Crystal	Symmetry	System	Method	Result
trigonal Y18O18(CN2)6Te2Se	P-31m	-	DFT-r2SCAN	D_calc 4.74 g/cc; E_hull (compound itself excluded from the hull) 29 meV/atom; cohesive energy per atom 6.74 eV/atom
PbLa3Sb4Se4S8	P1	(001) surface	r2SCAN+rVV10	surface energy γ 0.33 J m-2
NdCu3Ni4O12	Im-3	(211) surface	DFT-r2SCAN	surface energy γ 1.58 J m-2
tetragonal LaAcCoAlO6	P4/nmm	-	DFT-r2SCAN	V/N 11.2 Å3/atom